DFT results

DFT (PBEsol) predicts that IrNi7Si8 (Cm) (+2% biaxial strain in the (001) plane) has a density of states N(E) averaged over approximately E_F ± 0.4 eV of 0.266 states/eV per atom, an E(ε) − E(0) of 9.095 meV/atom and a mean biaxial stress (tension positive) of 5.745 GPa.
CHGNet 0.3.0 (machine-learned potential) gives t-ZrO2 (-1.2% biaxial strain in the (001) plane) a lowest optical-branch frequency at the BZ center (negative for an imaginary mode) of 63.34 1/cm.
MACE-MPA-0 (machine-learned potential) gives Ta2WSi6 (C222) an atomic volume of 14.1 Å3/atom.
SevenNet-0 (machine-learned potential) predicts that NdNiPdAl3 (P63/mmc) (-1.5% biaxial strain in the (0001) plane) has an atomic volume of 17.2 Å3/atom.